Calculated properties

DFT (r2SCAN) gives FeMnScC2 [No. 119] a ΔH_f of -0.06 eV per atom.
r2SCAN+rVV10 gives BaCaSb4 [Pm] a L* of 75, a color coordinate a* of -3, a CIELAB b* (+ yellow, − blue) of -3 and a CIELAB chroma of 4.
DFT (r2SCAN) predicts that Sc4RhAg3 [P4/mmm] has an elastic constant C11 of 122 GPa, an elastic constant C12 of 93.1 GPa, an elastic constant C13 of 87.6 GPa, an elastic constant C33 of 120 GPa, an elastic constant C44 of 45.8 GPa and an elastic constant C66 of 41.2 GPa.
DFT (r2SCAN) predicts that AlFeMnSi [No. 47] has an interband imaginary permittivity ε″ at 3 eV of 16 and an interband imaginary permittivity ε″ at 5 eV of 11.
DFT (r2SCAN) predicts that the 155Gd Mössbauer spectrum of EuGdCuS3 [Cmcm] has a Gd Mössbauer isomer shift with respect to a source in SmPd3 of 0.55 mm/s, an electric quadrupole interaction parameter eQV_zz for gadolinium of 1.41 mm/s, an EFG tensor eigenvalue V_zz for Gd of 3.20 ×10²¹ V/m² and an asymmetry parameter of the electric field gradient at Gd of 0.56.
DFT (r2SCAN) predicts that SrLa2Pd [Cmcm] has a La quadrupolar coupling constant C_Q (absolute value) of 31.4 MHz, a max. NQR freq. (La) of 6.39 MHz, an EFG tensor eigenvalue V_zz for Pd of 10.9 ×10²¹ V/m², an asymmetry parameter of the electric field gradient at Pd of 0.74, a Pd quadrupolar coupling constant C_Q (absolute value) of 173 MHz and a max. NQR freq. (Pd) of 47.8 MHz.
DFT (r2SCAN) gives Ga2PtNiLa [No. 129] an interband imaginary permittivity ε″ at 0.5 eV of 77, an interband imaginary permittivity ε″ at 0.75 eV of 52, an interband imaginary permittivity ε″ at 1 eV of 41, an interband imaginary permittivity ε″ at 1.25 eV of 24, an interband imaginary permittivity ε″ at 1.5 eV of 18 and an interband imaginary permittivity ε″ at 2 eV of 15.
DFT (r2SCAN) gives PdPt5Sn2 [Pbam] a Fermi-level density of states g(E_F) in the presence of SOC of 0.31 per eV per atom.
DFT (r2SCAN) gives Ga2Zn3Rh2 [No. 12] an interband ε_2 averaged over 800–2500 nm of 28.
hybrid DFT (HSE06) predicts that CrOF3 [P41] has a largest magnitude of the magnetisation integrated over one Cr-centred atomic sphere of 0.94 μB and a largest magnitude of the magnetisation integrated over one O-centred atomic sphere of 0.30 μB.
hybrid DFT (HSE06) predicts that LuCsP2S6 [No. 2] has a computed bandgap of 3.47 eV.
r2SCAN+rVV10 gives NbAgTl2Se4 [No. 70] a Nb–Se nearest-neighbor distance of 2.41 angstrom, an Ag–Se nearest-neighbor distance of 2.65 angstrom and a Tl–Se nearest-neighbor distance of 3.30 angstrom.
r2SCAN+rVV10 gives SrCaZnSb2 [Cmc21] an EFG tensor eigenvalue V_zz for Sr of 3.20 ×10²¹ V/m², an asymmetry parameter of the electric field gradient at Sr of 0.26, a Sr quadrupolar coupling constant C_Q (absolute value) of 23.6 MHz, a max. NQR freq. (Sr) of 3.91 MHz, an EFG tensor eigenvalue V_zz for Ca of 1.22 ×10²¹ V/m² and an asymmetry parameter of the electric field gradient at Ca of 0.09.
r2SCAN+U predicts that FeGaSbO6 [C2/c] has an average QTAIM charge of Fe of 2.01 e, an average QTAIM charge of Ga of 2.01 e, an average QTAIM charge of Sb of 3.05 e and an average QTAIM charge of O of -1.18 e.
r2SCAN+rVV10 gives BiBa2Sb2 [No. 71] an average QTAIM charge of Ba of 1.26 e, an average QTAIM charge of Bi of -0.44 e and an average QTAIM charge of Sb of -1.04 e.
r2SCAN+U gives CrNbO4 [I-4m2] a magnetic moment of 0.50 Bohr magnetons per atom.